When an isolated Be⁰–Xe⁰ atom pair (state: lowest found, energy reference: free atoms) is calculated with scalar-relativistic CCSD(T) (remark: not checked against measurements; less sure, as one determinant describes the pair poorly), the pair interaction energy at an interatomic distance of 0.5 Å is 513.3 eV. When dissolved Al in TaC [Fm-3m] (rich limits set by the pure elements or spontaneous vacancies, ignoring other compounds) is calculated with PBEsol on r2SCAN geometries (remark: not checked against measurements), the equilibrium activation energy for diffusion by the interstitial mechanism, relative to its most stable site (Ta-rich limit) is 9.92 eV and the equilibrium activation energy for diffusion by the interstitial mechanism, relative to its most stable site (C-rich limit) is 10.35 eV. We ran LAK on r2SCAN geometries on an O atom (bonded to 1 In, 1 Ga and 2 Zn; 2.59 Å from the defect) at an O vacancy holding one H (charge -1; as H on metal; the missing O was bonded to 2 In, 1 Ga and 1 Zn; nearest metals Zn at 1.9 Å, Ga at 2.0 Å, In at 2.6 Å, In at 2.8 Å and Ga at 3.2 Å) in reduced-density amorphous InGaZnO<sub>4</sub> (ρ = 5.53 g cm⁻³) (remark: such values missed their lab check; a learned potential made the glass; metals trap two of the electrons, and in HSE06 such forms are almost never as stable as charge +1; the sign means little, as η is near 1) and found that its oxygen-17 quadrupolar coupling C_Q is 3.11 MHz. We ran r2SCAN on r2SCAN+rVV10 geometries on one CO2 molecule in low-density SiO<sub>2</sub> glass (in the limiting constriction of one cell, whose centre lies 3.01 Å from the nearest atom of the undistorted network, shortest contact 3.00 Å for C···O) (remark: not checked against measurements; the glass is a bond-switching model; what the saddle joins is unconfirmed; a lower path may be missing; the top is approximate, as no saddle converged) and found that its permeation barrier (highest point on the lowest-barrier path through the glass, relative to the free gas) is -0.11 eV and its E<sub>TS</sub> − E<sub>min</sub> for diffusion (TS: highest point of the easiest path through the glass, min: lowest-energy site) is 0.10 eV. We ran rev-vdW-DF2 on HBr adsorbed on Mo(110) with an Br precoverage of 6.2 nm⁻² (cell cross-section 1.12 nm^2) and found that its d(Br_ads–Mo_surf), shortest is 2.77 angstrom and its Br–H bond length in the adsorbate is 1.49 angstrom. We ran PBEsol on HSE06 geometries on a hydrogen–phosphorus defect pair (H<sub>i</sub>–P<sub>Si</sub>) in sinoite (Si<sub>2</sub>N<sub>2</sub>O) (charge -1, spin 1/2, about C1 symmetry, nucleus: O with 1 P at 1.63 Å and 1 Si at 1.64 Å, 1.63 Å from the atom with the most spin) (remark: this charge is never the stable one) and found that its isotropic hyperfine parameter a for ¹⁷O is -3.11 MHz, its axial component of the ¹⁷O hyperfine tensor, (A∥ − A<sub>iso</sub>)/2 is -9.25 MHz, its quadrupolar coupling constant χ of oxygen-17 is -4.93 MHz and its atomic spin population (Voronoi partitioning) is 0.060 electrons. When wurtzite AlN co-doped with Hf on 2.08% of cation sites and C on 2.08% of anion sites (fully relaxed, single Al<sub>47</sub>HfCN<sub>47</sub> SQS) is calculated with r2SCAN+rVV10, the open-circuit longitudinal sound velocity along the c axis is 10.73 km s⁻¹. When Pd/Si-terminated Fe2P-type Pd2Si(0001) under a thin melt-quenched Al2O3 layer (layer of 52 atoms per nm², mean of 2 samples, cut with its top layer 1.75 Å above the next (Pd/Si) layer, termination variant 1, 145 Å² surface cell) is calculated with PBEsol + Boltzmann transport (remark: the same calculation in r2SCAN missed its lab check on pure metals; a learned potential made the layer), the fraction of drift momentum lost in surface scattering, 1 - p (0 if specular) is 0.621 and the resistivity size-effect coefficient per surface, Δρ × t, thick-film limit is 32.15 μΩ cm nm. When gaseous ZnMe(tBu) (name: (tert-butyl)(methyl)zinc) is calculated with PBE0-D3(BJ)//ωB97X-D3(BJ) (remark: not checked against measurements), the adiabatic ionization energy (AIE) is 7.56 eV. We ran r2SCAN+rVV10 on TaCl<sub>5</sub> on 4H-SiC(0001) terminated by one OH group per surface Si atom (molecular adsorption, coverage 1.02 nm⁻²) (remark: an idealized termination) and found that its net QTAIM charge of the adsorbate is 0.02 e and its adsorbate-induced shift of the vacuum level is -0.29 eV. When Zn on Ga's site in beta-Ga2O3 [C2/m] (charge +1, spin 1, on the Ga site with 4 O at a mean 1.84 Å, about Cs symmetry, nucleus: O with 3 Ga at 1.87 to 2.03 Å, 2.37 Å from the atom with the most spin, mean of 2 alike) is calculated with r2SCAN on HSE06 geometries, the quadrupolar coupling constant χ of oxygen-17 is 1.00 MHz and the atomic spin population (Voronoi partitioning) is 0.254 electrons. When the gas-phase dissociation B(NMe3) → B + NMe3 is calculated with ωB97M-V//ωB97X-D3(BJ) (remark: not checked against measurements), the bond dissociation energy (BDE) at 0 K is 0.90 eV. We ran r2SCAN+rVV10 on single-layer SnS with the SnS structure (uniform polarization reversal at fixed lattice) (remark: not checked against measurements) and found that its switching energy barrier is 95.31 meV per 4-atom cell. We ran HSE06 on r2SCAN geometries on a Ga atom (bonded to 5 O; 3.73 Å from the defect) at an O vacancy holding one H (charge +1; as H on metal; the missing O was bonded to 3 In; nearest metals In at 2.1 Å, In at 2.2 Å, In at 2.4 Å, In at 3.1 Å and In at 3.2 Å) in amorphous phase of In-Ga-Zn-O with 4:2:3 cation stoichiometry (remark: such values missed their lab check; a learned potential made the glass) and found that its quadrupole interaction constant C_Q of the ⁷¹Ga nucleus is -12.8 MHz. When the gas-phase dissociative ionization e⁻ + RhH(PF3)2 → Rh(PF3)2⁺ + H + 2 e⁻ is calculated with PBE0-D3(BJ)//ωB97X-D3(BJ) (remark: not checked against measurements), the thermochemical threshold at 0 K is 10.19 eV. We ran r²SCAN on a ruthenium substitutional on aluminum (RuAl) in NiAl [Pm-3m, no. 221] (rich conditions defined by equilibrium with the elemental solids or by vacancy formation energies falling to zero, other intermetallic or compound phases disregarded) (remark: not checked against measurements) and found that its defect formation energy of dissolved Ru, Ni-rich chemical potentials, bulk Ru reference is 0.89 eV and its defect formation energy of dissolved Ru, Al-rich chemical potentials, bulk Ru reference is 1.94 eV.